formula, space group, system, theory, remark, γ_surf [J/m²]
orthorhombic In2BiTe, No. 63, "(001) slab, 15.3 Å film", r²SCAN, -, 0.2
hexagonal MnFe2Co, No. 187, "(11-20) slab, 7.3 Å film", r²SCAN, doubtful, 1.6